compound; symmetry; case; theory; remark; result
Mo(110)/a-Al2O3/Mo(110) (+6.2 O/nm²); -; "O atom (bonded to 3 Al at 1.77 to 2.07 Å; 1.7 Å from the defect's centre; 3.1 Å into the amorphous Al2O3 from the electrode's outer plane) at an O vacancy (3.9 Å into the amorphous Al2O3 from the electrode's outer plane) in a stack"; DFT-r2SCAN; "one small model of the interface; the stack has a lower, rebuilt form; includes a wider rearrangement of the stack"; "ground-state QTAIM charge of O -1.72 e; number of electrons gained by the core-ionized atom in bands within ~1 eV of E_F 0.00"
rutile TiO2 with 4 Ti replaced by Ge in a supercell of 8 formula units; -; single SQS, zero stress, space group Cm, ideal rutile axes with a ≤ b; DFT (LDA); "not checked against measurements; the cell is polar, so this may be a frozen ferroelectric's response; undoped rutile TiO2 comes out much too soft; includes local shifts around the defects"; ionic polarisation using formal charges 4.6 μC/cm²
P21/c HfO2 co-doped with 12.5% Gd and 6.25% Si on the cation sublattice, charge-compensated by vacancies on 3.12% of O sites; -; fully relaxed, single Hf26Gd4Si2O62 SQS; DFT-HSE06; "not checked against measurements; 4f levels left out"; theoretical VBM–CBM gap (counting any defect levels) 5.38 eV
gaseous SiEt(NMe2); -; name: (dimethylamido)(ethyl)silicon; B2GP-PLYP-D3(BJ)//ωB97X-D3(BJ); "not checked against measurements; more diffuse functions might bind the anion more; the ion is at best metastable"; "adiabatic electron affinity (EA_a) -0.13 eV; anion VDE 0.21 eV"
amorphous In-Zn oxide (In:Zn = 1:3); -; "Zn atom (bonded to 4 O; 2.43 Å from the defect) at an O vacancy (charge +2; the missing O was bonded to 1 In and 3 Zn; nearest metals Zn at 2.1 Å, In at 2.2 Å, Zn at 2.3 Å, Zn at 2.4 Å and In at 3.4 Å)"; LAK on r2SCAN geometries; "such values missed their lab check; a learned potential made the glass; includes a lasting rearrangement of the glass"; ⁶⁷Zn C_Q 33.2 MHz
GaN; P63mc, no. 186; WZ structure, constant hydrostatic P = 8 GPa, (0001)[1-100] shear loading, other σ_ij relaxed, stress and strain referenced to the unsheared crystal at P; DFT-PBEsol; -; "shear stress based on instantaneous area at a shear strain γ of 21% 15.7 GPa; shear stress based on instantaneous area at a shear strain γ of 24.5% 17.2 GPa; shear stress based on instantaneous area at a shear strain γ of 28% 18.3 GPa; shear stress based on instantaneous area at a shear strain γ of 31.5% 18.9 GPa; shear stress based on instantaneous area at a shear strain γ of 35% 18.7 GPa"
a-InGaZnO (In:Ga:Zn = 2:3:1); -; "O atom (bonded to 1 In, 1 Ga and 1 Zn; 3.35 Å from the defect) at an O vacancy holding two H (charge 0; as two H on metals; the missing O was bonded to 1 In and 2 Ga; nearest metals Ga at 1.8 Å, In at 2.1 Å, Ga at 2.5 Å, Zn at 3.3 Å and Ga at 3.4 Å)"; LAK on r2SCAN geometries; "such values missed their lab check; a learned potential made the glass"; C_Q (e²qQ/h) of ¹⁷O 4.86 MHz
reaction Ru(dmbd)(CO)3* + O* → Ru(CH3C(CH)C(CH2)CH3)(CO)3* + OH* on Ru(0001) precovered with 5.0 O per nm²; -; 1.59 nm² cell, dmbd: 2,3-dimethylbutadiene; harmonic transition-state theory on rev-vdW-DF2; "this method missed its lab check on clean surfaces' barriers; may be too fast, as any rise to the separated fragments isn't counted"; "log10 of the forward reaction rate per site in s⁻¹ at unit coverages and 200 °C -1.0; log10 of the forward reaction rate per site in s⁻¹ at unit coverages and 300 °C 1.6; log10 of the forward reaction rate per site in s⁻¹ at unit coverages and 400 °C 3.4"
gas-phase reaction Al(vinyl)Cl2 → AlCl2 + vinyl; -; -; CCSD(T)//PBE0-D3(BJ); not checked against measurements; enthalpy of bond dissociation at 298 K 383.7 kJ/mol
HF adsorbate on θ-TaN(0001) with 100% NH occupancy of the next N layer sites; -; undissociated, 1.12 molecules/nm²; r2SCAN+rVV10; an idealized termination; "E_def,surf 0.06 eV; E_def(adsorbate) 0.03 eV; adsorbate-slab interaction energy, excluding deformation energies -0.57 eV; change in nonlocal dispersion energy on adsorption -0.09 eV; adsorption ΔZPE 0.06 eV; highest harmonic ν̃ of the adsorbate 3553 cm-1"
polar orthorhombic (Pca21) HfO2 with Al on 6.25% of the cation sites and compensating vacancies on 1.56% of the O sites; -; (001) film at -3% biaxial strain, one quasi-random Hf30Al2O63 cell, uniform polarization reversal with the polar and spacer layers swapping roles; r2SCAN+rVV10; "this method missed its lab check; real films switch at far lower fields"; "intrinsic coercive field for forward switching, from the steepest slope of the energy path 13.2 MV/cm; theoretical intrinsic coercivity from the steepest slope of the polarization-reversal path, backward 10.7 MV/cm"
cleavage of chain-like *C6 into *CCCC and *C2 on the Al-terminated (110) facet of Al3Ta; -; chain-C6: a chain of bare carbon atoms; rev-vdW-DF2; this method missed its lab check; energy barrier for the surface reaction from the adsorbed initial state 0.98 eV